{"compound": "gaseous silicon tetrachloride (SiCl4)", "system": "Cl atom (bonded to Si; one of 4 alike), isolated molecule", "method": "r²SCAN+rVV10", "bond length Cl-Si [Å]": 2.02}
{"compound": "an isolated pair of neutral Na and Lu atoms", "system": "lowest electronic state found, relative to the separate atoms", "method": "scalar-relativistic ωB97M-V", "remark": "not checked against measurements", "interaction energy (1.2 Å apart) [eV]": 42.06, "interaction energy (1.3 Å apart) [eV]": 29.07, "interaction energy (1.4 Å apart) [eV]": 20.30, "interaction energy (1.5 Å apart) [eV]": 14.28, "interaction energy (1.6 Å apart) [eV]": 10.11, "interaction energy (1.8 Å apart) [eV]": 5.392}